With RPBE//rev-vdW-DF2, we obtain for AlH(dmap) adsorbed on Al/Ni-terminated NiAl(110) (dmap: 1-dimethylamino-2-propoxide) (remark: the same calculation in rev-vdW-DF2 missed its lab check) a reaction energy of formation from solid aluminum and the gases CH₄, H₂O, NH₃ and H₂ of 4.12 eV.
Calculations on an In atom (with a share of the trapped electrons; neighbours O at 2.11, 2.14, 2.28 and 2.57 Å; nearest metal In at 2.87 Å; 2.08 Å from the defect) at an O vacancy (charge 0; the missing O was bonded to 2 In and 2 Ga; nearest metals In at 2.1 Å, In at 2.1 Å, Ga at 2.1 Å, Ga at 2.4 Å and In at 3.5 Å) in amorphous In-Ga-Zn oxide (In:Ga:Zn = 3:2:1) with HSE06 on r2SCAN geometries (remark: such values missed their lab check, which had only other elements; a learned potential made the glass) yield a ¹¹⁵In NQCC (C_Q) of -372 MHz and a quadrupole asymmetry parameter η of 0.16.
Calculations on the niobium selenide Nb₅Se₄ (I4/m, No. 87) (after r2SCAN structural relaxation) with r²SCAN yield a ballistic conductance per unit area across the (001) plane of 0.448 ×10¹⁵ S/m², a ballistic conductance per unit area across the (100) plane of 0.319 ×10¹⁵ S/m², a ballistic conductance per unit area across the (110) plane of 0.310 ×10¹⁵ S/m², a ballistic conductance per unit area across the (101) plane of 0.440 ×10¹⁵ S/m² and a ballistic conductance per unit area across the (111) plane of 0.428 ×10¹⁵ S/m².
With rev-vdW-DF2, we obtain for the RuAl(100) slab containing one Al_Ru antisite defect 1.3 Å from its Al-terminated surface a signed vertical distance of Al above the clean slab's top atoms of -1.53 Å, an Al offset from the lattice site of 0.27 Å, a distance of the aluminum atom from the nearest neighboring aluminum atom of 2.63 Å, a closest aluminum–ruthenium contact distance of 2.64 Å, a Bader charge of the aluminum atom of 1.03 e and a greatest distance moved by a host atom of 0.16 Å.
With r2SCAN+rVV10, we obtain for the reaction GaMe3 → C3H8Ga* + H* (by C-H scission; GaMe3 = trimethylgallium) at a full inhibitor layer of (dimethylamino)trimethylsilane (bound by SiMe3(NMe2) → SiC5H14N* + ½ H2; 2.0 per nm²) on bare Mo(110) (1.54 nm² cell) (remark: not checked against measurements; other bonds change too; the inhibitors move aside, over an unknown barrier) a ΔE, separated reactants → adsorbed products of -2.08 eV.
Calculations on N on O's site in amorphous In-Ga-Zn oxide (In:Ga:Zn = 4:1:1) (at an O site originally bonded to Ga at 2.00 Å, Zn at 2.07 Å, In at 2.27 Å, In at 2.30 Å) with DD-PBE0 (remark: a learned potential made the glass; not checked against measurements, and a related check on crystals missed; one site in one model) yield a transition level (−/+) below E_c of 0.54 eV and a transition level (−/+) above E_v of 2.58 eV.
With r2SCAN+rVV10, we obtain for a Ti atom (bonded to 4 Cl, and to 3 O of the surface) of intact adsorbed TiCl4 on (0001)-oriented α-Al₂O₃ with its surface hydroxylated to 15.3 bridging OH per nm² (0.73 nm⁻² coverage) a minimum Ti–Cl bond length of 2.29 Å, a longest Ti–Cl bond length of 2.50 Å, a closest Ti–O contact distance to the surface of 2.13 Å, a max. Ti-O bond length (adsorbate-substrate) of 2.31 Å and a height above the topmost non-hydrogen atom of the adsorbate-free surface of 1.7 Å.
Calculations on CH₃C(O)O* → CH₂C(O)O* + H* on Ru(101̄5) with rev-vdW-DF2 yield a C-H bond length in the transition state (breaking bond) of 1.47 Å, a modulus of the imaginary harmonic frequency of the transition structure on a rigid slab of 852 1/cm, a net adsorbate charge at the transition state from Bader analysis of -0.79 e and a ZPE difference between transition state and initial state of -0.17 eV.
Calculations on the gas-phase dissociation Fe(acac)⁻ → Fe + acac⁻ (acac: acetylacetonato) with ωB97M-V//ωB97X-D3(BJ) (remark: not checked against measurements) yield an energy of dissociation at 0 K of 1.15 eV.
Calculations on an H atom (of a hydroxyl; nearest O at 0.982 and 1.85 Å; its O has Ga at 1.95 Å (which has 5 O), In at 2.14 Å (6 O)) at interstitial H (charge +1; as a hydroxyl; nearest metals Ga at 2.3 Å, Ga at 2.7 Å, In at 2.8 Å, Zn at 2.9 Å and In at 3.0 Å) in amorphous InGaZnO₄ cooled from the melt at 3 K/ps with HSE06 on r2SCAN geometries (remark: such values missed their lab check, which had only other elements; a learned potential made the glass; includes a lasting rearrangement of the glass) yield a C_Q(²H) of 0.245 MHz and a quadrupole asymmetry parameter η of 0.04.
Calculations on Ti on Si's site next to a vacancy of N in β-Si3N4 (P63/m) (charge +1, on the N site with 3 Si at 1.73 Å, atom: Ti with 4 N at 1.86 to 2.76 Å, part of the defect) with HSE06 ΔSCF on r2SCAN geometries (remark: such values missed their lab check, which had only other elements) yield a Ti 2p XPS chemical shift vs. Ti on the Si site (q = 0) of 0.78 eV.
Calculations on gaseous BCl2I⁻ (doublet, anion of: dichloroiodoborane) with ωB97X-D3(BJ) yield a zero-point vibrational energy (ZPVE) of 0.149 eV.